{"compound": "Th2Sb3Se", "space_group": "P4mm", "method": "G₀W₀@r2SCAN", "lifetime of electrons at 2 eV by G0W0 [fs]": 13.1, "inelastic mean free path of electrons at 2 eV by G0W0 [nm]": 1.0, "inelastic mean free path of electrons at 5 eV by G0W0 [nm]": 0.5, "lifetime of holes at 2 eV by G0W0 [fs]": 13.4, "inelastic mean free path of holes at 2 eV by G0W0 [nm]": 4.1}
{"compound": "Pd4Si", "space_group": "I4/m", "method": "G₀W₀@r2SCAN", "lifetime of electrons at 2 eV by G0W0 [fs]": 7.7, "inelastic mean free path of electrons at 2 eV by G0W0 [nm]": 7.1, "inelastic mean free path of electrons at 5 eV by G0W0 [nm]": 1.69, "lifetime of holes at 2 eV by G0W0 [fs]": 3.6, "inelastic mean free path of holes at 2 eV by G0W0 [nm]": 0.6}
{"compound": "A15 Mo3Os", "space_group": "Pm-3n", "method": "G₀W₀@r2SCAN", "lifetime of electrons at 2 eV by G0W0 [fs]": 6.9, "inelastic mean free path of electrons at 2 eV by G0W0 [nm]": 2.9, "inelastic mean free path of electrons at 5 eV by G0W0 [nm]": 1.1, "lifetime of holes at 2 eV by G0W0 [fs]": 10.2, "inelastic mean free path of holes at 2 eV by G0W0 [nm]": 2.7}
{"compound": "In2SbTe", "space_group": "P4/mmm", "method": "G₀W₀@r2SCAN", "lifetime of electrons at 2 eV by G0W0 [fs]": 10.0, "inelastic mean free path of electrons at 2 eV by G0W0 [nm]": 8.8, "inelastic mean free path of electrons at 5 eV by G0W0 [nm]": 2.9, "lifetime of holes at 2 eV by G0W0 [fs]": 6.2, "inelastic mean free path of holes at 2 eV by G0W0 [nm]": 5.1}